Computed values

At the DFT-HSE06 level, Sr3RuFe2O9 [P-3m1] shows a net magnetic moment μ of 0.8 μB/atom.

According to WC, Mn$_3$VNb$_2$ [P6$_3$/mmc] (120° spin structure) (remark: doubtful) has a net magnetic moment μ of 0.0 μB/atom.

According to DFT-HSE06, Fe$_3$NiO$_6$ [Cmmm] (-1.5% axial strain in the [001] direction) (remark: doubtful: the k-mesh, or the interpolation on it, may be too coarse) has a net magnetic moment μ of 0.5 μB/atom.

According to optPBE-vdW, AlNiCl$_6$ [C2/m] has a net magnetic moment μ of 0.1 μB/atom.

At the MS-PBEl level, Ni$_3$PtPd$_2$ [R$\bar{3}$m] shows a net magnetic moment μ of 0.6 μB/atom.

According to LDA (VWN), CoAu$_7$ [Fm$\bar{3}$m] (same cell size and shape as Ir$_7$Co) has a net magnetic moment μ of 0.1 μB/atom.

According to r2SCAN-L, Al$_2$Fe$_2$Y [I4/mmm] (ferromagnetic order) has a net magnetic moment μ of 0.5 μB/atom.

According to DFT-HSE06, Co$_4$RhTa [F$\bar{4}$3m] has a net magnetic moment μ of 1.3 μB/atom.